Formula	Symmetry	Case	Method	Remark	Direction-averaged hole mass m_h (harmonic mean) [m0]
YLuAl2O6	I-42m, tetragonal	on the lattice of LaLuAl2O6	r2SCAN	doubtful	1.110
ordered GeZr0.5Ti0.5O4	P2, monoclinic	+1.5% biaxial strain in the (001) plane	r2SCAN	doubtful	2.698
ZrSn4S10	P-3m1, trigonal	-	GLLB-SC	-	1.153
α-Ga2O3	R-3c	+1.5% uniaxial strain along [1-100]	PBEsol	doubtful	1.380